* low-k organosilicate glass (SiCOH) with a 2:3 CH3:Si ratio (Si27C18O45H54 supercell), reaction Si-O + H2O → Si-OH + H-O of one molecule with one Si-O bond, at one 1.64 Å bond selected for a low product energy, attacked Si coordinated by 3 O and 1 C, leaving O by 2 Si, Si–O–Si angle 140°: transition-state theory on r2SCAN+rVV10 (remark: not checked against measurements; the glass is a bond-switching model; no tunnelling or back reaction) log10 of the pre-exponential factor in s⁻¹ at 25 °C, including the zero-point contribution 13.0, common logarithm of the rate constant in s⁻¹ at T = 400 °C, given a molecule neighboring the bond -0.6, base-10 logarithm of the per-bond reaction rate in s⁻¹ under equilibrium with the gas phase (p = 1 bar, T = 400 °C) -4.4, log10 of the pre-exponential factor in s⁻¹ at 400 °C, including the zero-point contribution 12.0, common logarithm of the rate constant in s⁻¹ at T = 900 °C, given a molecule neighboring the bond 4.5, base-10 logarithm of the per-bond reaction rate in s⁻¹ under equilibrium with the gas phase (p = 1 bar, T = 900 °C) -0.2